α-cristobalite SiO₂ cut along the (101) plane and hydroxylated to 4.9 Q³ Si–OH groups per nm², etch step (*O)3Si(OH) + H3PO4(g) → (*O)2Si(OH)(OPO(OH)2) + *OH (H3PO4 breaking the Si-O back bond), lateral cell size: 1.63 nm² | transition-state theory on r2SCAN+rVV10 (remark: this method missed its lab check on barriers) | log10 reaction rate (s⁻¹ per free site, from gas, 1 Torr, 250 °C) -0.9 | log10 reaction rate (s⁻¹ per free site, from gas, 1 Torr, 600 °C) -0.7 | log10 of the rate constant in s⁻¹ for passage from the adsorbed state through the TS at 25 °C -9.7 | log10 of the rate constant in s⁻¹ for passage from the adsorbed state through the TS at 250 °C -0.3 | log10 of the rate constant in s⁻¹ for passage from the adsorbed state through the TS at 600 °C 4.7
F-covered amorphous Al₂O₃ (7.2 F atoms/nm²), ligand transfer F* + Hacac → acac* + HF, which hands acac to a top Al atom (originally bonded to 2 O and 2 F), in-plane supercell area: 1.11 nm2 | transition-state theory on HSE06-D3(BJ)//r2SCAN+rVV10 (remark: r2SCAN+rVV10 missed its lab check on barriers; a higher saddle may lie on the way; one patch of a glass that a learned potential made; the barrier may be largely the molecule's release from another site; the surface is metastable, as it has a lower form) | log10 of the rate per empty site in s⁻¹ for gas-phase reactant at 1 Torr crossing the barrier at 350 °C 2.2 | lg(k/s⁻¹) at 150 °C, reactant already adsorbed -2.0 | lg(k/s⁻¹) at 250 °C, reactant already adsorbed 0.7 | lg(k/s⁻¹) at 350 °C, reactant already adsorbed 2.6
fully CH₃-capped Si(111) (1:1 ratio of CH₃ to top-layer Si), etch step (*Si)3Si(CH3) + HF(g) → (*Si)3SiF + CH4(g) (HF replacing CH3), lateral cell size: 1.15 nm² | transition-state theory on HSE06-D3(BJ)//r2SCAN+rVV10 with a CCSD(T) cluster correction (remark: r2SCAN+rVV10 missed its lab check on barriers) | log10 reaction rate (s⁻¹ per free site, from gas, 1 Torr, 25 °C) -33.8 | log10 reaction rate (s⁻¹ per free site, from gas, 1 Torr, 250 °C) -18.0 | log10 reaction rate (s⁻¹ per free site, from gas, 1 Torr, 600 °C) -9.5
Ge(100)-(2×1), with one H on each dimer atom, etch step (*Ge)GeF3 + HCl(g) → *GeH + GeClF3(g) (HCl breaking the last Ge-Ge back bond; once the site has reacted with 2 HF), 1.28 nm² cell | transition-state theory on r2SCAN+rVV10 (remark: this method missed its lab check on barriers; other bonds change too) | log10 reaction rate (s⁻¹ per free site, from gas, 1 Torr, 25 °C) -19.8 | log10 reaction rate (s⁻¹ per free site, from gas, 1 Torr, 250 °C) -10.2 | log10 reaction rate (s⁻¹ per free site, from gas, 1 Torr, 600 °C) -4.9 | log10 of the rate constant in s⁻¹ for passage from the adsorbed state through the TS at 25 °C -14.9 | log10 of the rate constant in s⁻¹ for passage from the adsorbed state through the TS at 250 °C -3.5 | log10 of the rate constant in s⁻¹ for passage from the adsorbed state through the TS at 600 °C 2.6
H-terminated Si(001)-(2×1) with one subsurface C atom directly below the reaction site, reaction Si2H6(g) + H* → SiH3* + SiH4(g) (exchange with a surface group; the molecule's Si atom gives one of its own H atoms to the leaving group, and takes the surface's) at a surface Si atom, 2.36 nm² simulation cell | transition-state theory on ωB97M-V//r2SCAN+rVV10 with a CCSD(T) cluster correction (remark: not checked against measurements) | base-10 logarithm of the per-site rate (s⁻¹, per free site) of barrier crossing from the gas at 1 Torr and 400 °C -10.4 | base-10 logarithm of the per-site rate (s⁻¹, per free site) of barrier crossing from the gas at 1 Torr and 600 °C -7.4 | base-10 logarithm of the per-site rate (s⁻¹, per free site) of barrier crossing from the gas at 1 Torr and 800 °C -5.4 | base-10 logarithm of the per-site rate (s⁻¹, per free site) of barrier crossing from the gas at 1 Torr and 1000 °C -4.1 | common logarithm of the rate constant in s⁻¹ for the adsorbed reactant to cross the barrier at 400 °C -3.0 | common logarithm of the rate constant in s⁻¹ for the adsorbed reactant to cross the barrier at 600 °C 0.6
H-covered 2×2 In₀.₅Ga₀.₅P(001) surface, reaction GaCH3(g) + H* → GaH(CH3)* (insertion in a surface bond) at a surface P atom, one hydrogen bonded to each dimer, in-plane cell area 1.28 nm² | transition-state theory on r2SCAN+rVV10 (remark: not checked against measurements; one random arrangement of the alloy) | base-10 logarithm of the per-site rate (s⁻¹, per free site) of barrier crossing from the gas at 1 Torr and 550 °C 4.3 | base-10 logarithm of the per-site rate (s⁻¹, per free site) of barrier crossing from the gas at 1 Torr and 700 °C 4.1 | common logarithm of the rate constant in s⁻¹ for the adsorbed reactant to cross the barrier at 400 °C 8.8 | common logarithm of the rate constant in s⁻¹ for the adsorbed reactant to cross the barrier at 550 °C 9.5 | common logarithm of the rate constant in s⁻¹ for the adsorbed reactant to cross the barrier at 700 °C 9.9
hydroxylated monoclinic ZrO2(-111), with 4.5 bridging OH per nm², reaction O-Hf(C5H5)(NMe2)2* + H2O → O-Hf(C5H5)(NMe2)(OH)* + HNMe2 (co-reactant's ligand exchange; following O-H* + HfCp(NMe2)3 → O-Hf(C5H5)(NMe2)2* + HNMe2; the grafted Hf is bonded to two O of the surface), 1.33 nm² cell | transition-state theory on HSE06-D3(BJ)//r2SCAN+rVV10 (remark: r2SCAN+rVV10 missed its lab check on barriers; a higher saddle may lie on the way; the barrier may be largely the molecule's release from another site) | base-10 logarithm of the per-site rate (s⁻¹, per free site) of barrier crossing from the gas at 1 Torr and 300 °C 3.3 | base-10 logarithm of the per-site rate (s⁻¹, per free site) of barrier crossing from the gas at 1 Torr and 400 °C 3.0 | common logarithm of the rate constant in s⁻¹ for the adsorbed reactant to cross the barrier at 100 °C 0.0 | common logarithm of the rate constant in s⁻¹ for the adsorbed reactant to cross the barrier at 200 °C 2.6 | common logarithm of the rate constant in s⁻¹ for the adsorbed reactant to cross the barrier at 300 °C 4.4 | common logarithm of the rate constant in s⁻¹ for the adsorbed reactant to cross the barrier at 400 °C 5.6
(0001) surface of β-Si₃N₄ with 6.0 NH₂ nm⁻² and 6.0 NH nm⁻², etch step (*N)2(*NH)SiF + FNO(g) → (*N)2SiF2 + *NH(NO) (FNO breaking the Si-N back bond (to *NH)), in-plane supercell area: 1.50 nm2 | transition-state theory on r2SCAN+rVV10 (remark: this method missed its lab check on barriers; a lower path may exist) | log10 of the rate per empty site in s⁻¹ for gas-phase reactant at 1 Torr crossing the barrier at 25 °C -18.6 | log10 of the rate per empty site in s⁻¹ for gas-phase reactant at 1 Torr crossing the barrier at 250 °C -10.6 | log10 of the rate per empty site in s⁻¹ for gas-phase reactant at 1 Torr crossing the barrier at 600 °C -6.2 | lg(k/s⁻¹) at 25 °C, reactant already adsorbed -12.9 | lg(k/s⁻¹) at 250 °C, reactant already adsorbed -2.7 | lg(k/s⁻¹) at 600 °C, reactant already adsorbed 2.7
adsorbate-free anatase TiO₂(101), ligand transfer O* + SO2Cl2 → O-SO2Cl* + Cl*, which hands Cl to a top Ti atom (originally bonded to 5 O), in-plane supercell area: 1.55 nm2 | transition-state theory on rev-vdW-DF2//r2SCAN+rVV10 (remark: not checked against measurements) | log10 of the rate per empty site in s⁻¹ for gas-phase reactant at 1 Torr crossing the barrier at 150 °C -7.5 | log10 of the rate per empty site in s⁻¹ for gas-phase reactant at 1 Torr crossing the barrier at 250 °C -6.0 | log10 of the rate per empty site in s⁻¹ for gas-phase reactant at 1 Torr crossing the barrier at 350 °C -5.0 | lg(k/s⁻¹) at 150 °C, reactant already adsorbed -1.3 | lg(k/s⁻¹) at 250 °C, reactant already adsorbed 1.2 | lg(k/s⁻¹) at 350 °C, reactant already adsorbed 2.9
ZnF₂ surface with (110) orientation, ligand transfer F* + SiCl4 → Cl* + SiFCl3, which hands Cl to a top Zn atom (originally bonded to 5 F), in-plane supercell area: 1.65 nm2 | transition-state theory on ωB97M-V//r2SCAN+rVV10 (remark: r2SCAN+rVV10 missed its lab check on barriers) | log10 of the rate per empty site in s⁻¹ for gas-phase reactant at 1 Torr crossing the barrier at 150 °C 2.0 | log10 of the rate per empty site in s⁻¹ for gas-phase reactant at 1 Torr crossing the barrier at 250 °C 1.8 | log10 of the rate per empty site in s⁻¹ for gas-phase reactant at 1 Torr crossing the barrier at 350 °C 1.7 | lg(k/s⁻¹) at 150 °C, reactant already adsorbed 5.0 | lg(k/s⁻¹) at 250 °C, reactant already adsorbed 6.4 | lg(k/s⁻¹) at 350 °C, reactant already adsorbed 7.3
clean Ge(001)-2×1 terminated by a monolayer of Si, reaction SiHCl3(g) → SiHCl2* + Cl* (dissociative adsorption; the two halves go to facing atoms of two dimer rows) at whichever two nearby dimer atoms give the lowest path (bare Si and bare Si), 2.56 nm² simulation cell | transition-state theory on rev-vdW-DF2//r2SCAN+rVV10 (remark: r2SCAN+rVV10 missed its lab check on barriers; a barrierless path may exist) | base-10 logarithm of the per-site rate (s⁻¹, per free site) of barrier crossing from the gas at 1 Torr and 300 °C 2.3 | base-10 logarithm of the per-site rate (s⁻¹, per free site) of barrier crossing from the gas at 1 Torr and 400 °C 2.2 | base-10 logarithm of the per-site rate (s⁻¹, per free site) of barrier crossing from the gas at 1 Torr and 500 °C 2.1 | common logarithm of the rate constant in s⁻¹ for the adsorbed reactant to cross the barrier at 300 °C 10.4 | common logarithm of the rate constant in s⁻¹ for the adsorbed reactant to cross the barrier at 400 °C 10.7 | common logarithm of the rate constant in s⁻¹ for the adsorbed reactant to cross the barrier at 500 °C 10.9
(010) surface of fluorinated β-Ga₂O₃, 11.6 F atoms/nm², ligand transfer F* + SiHCl(CH3)2 → Cl* + SiHF(CH3)2, which hands Cl to a top Ga atom (originally bonded to 3 F and 2 O), in-plane supercell area: 1.37 nm2 | transition-state theory on ωB97M-V//r2SCAN+rVV10 (remark: r2SCAN+rVV10 missed its lab check on barriers; the surface is metastable, as it has a lower form) | log10 of the rate per empty site in s⁻¹ for gas-phase reactant at 1 Torr crossing the barrier at 250 °C 3.9 | log10 of the rate per empty site in s⁻¹ for gas-phase reactant at 1 Torr crossing the barrier at 350 °C 3.2 | lg(k/s⁻¹) at 150 °C, reactant already adsorbed 5.3 | lg(k/s⁻¹) at 250 °C, reactant already adsorbed 6.5 | lg(k/s⁻¹) at 350 °C, reactant already adsorbed 7.3